Calculated properties

* Co15 Ga2 Sm2 (space group R3̄m, #166), (112̄0) face: DFT-r2SCAN surface energy 1.87 J/m²
* wolframite-type ScTaO₄ (space group P2/c, #13): NEVPT2 energy of Cr³⁺'s ⁴T2 band 1.768 eV, energy of Cr³⁺'s ⁴T1(F) band 2.78 eV
* Zr3Fe4Ge4 (space group Immm): DFT-r2SCAN largest atomic moment 2.43 μB, magnetisation 0.00 T, size of the spin polarisation at Fermi level 0.00 %, lead of parallel spins over the best other order -8 meV per magnetic atom
* Hf2 Sc1 Sn1 (space group Cmcm, #63): r2SCAN+rVV10 density 9.37 g/cm³, energy above competing phases -17 meV/atom, cohesive energy 5.72 eV/atom, states at Fermi level 0.52 per eV per atom
* Hf2 Pd3 Zn1 (space group P4mm, #99): DFT-r2SCAN bulk modulus 161 GPa
* MgIn2S4 (space group Imma): DFT (LDA) bulk modulus 77 GPa
* Au1 Mg1 Pd2 (space group I4/mmm, #139), V_Pd×: r2SCAN with the RPA's correction energy of a vacancy of Pd with the RPA's correction 1.41 eV
* Ruddlesden-Popper Sr₃Fe₂O₇: r2SCAN+U bulk modulus 139 GPa
* Mg23 Pb1 S32 Zn8 (space group P4̄2m, #111): r2SCANh theoretical band gap with spin-orbit coupling 2.79 eV, density 2.71 g/cm³, energy above competing phases 52 meV/atom
* Se4 Ta3 (space group P6₃/m, #176): DFT-r2SCAN bulk modulus 83 GPa
* LaCrO3 (space group Pnma), (001) surface: DFT-r2SCAN surface energy 1.60 J/m²
* As3 Bi4 Te1 (space group Pm, #6), (101̄) face: RPBE surface energy 0.12 J/m²